{"compound": "Co substituting for Si at the Σ9 (221)[1-10] symmetric tilt grain boundary in fluorite CoSi2", "system": "substituting for Si 2.4 Å from the boundary plane, one antisite atom per 1.27 nm²", "method": "r2SCAN", "remark": "not checked against measurements; it has split into two defects; the antisite atom relaxes over 1 Å off that site", "solute binding energy relative to a substitutional site in bulk CoSi₂, negative if bound [eV]": -0.71}
{"compound": "Ag replacing Co at the coincident-site interface formed by Si-terminated CoSi₂(111) and Ta-terminated WC-type TaN(0001)", "system": "interfacial solute density of one atom per 0.86 nm², 7:12 surface cells in coincidence at 10.9°, TaN side strained by -2.2% and -2.2%", "method": "r2SCAN", "remark": "not checked against measurements; an idealized interface, with no sites tried inside the TaN", "lowest segregation energy, referenced to a substitutional site in bulk CoSi₂ (negative values favour segregation) [eV]": -0.59}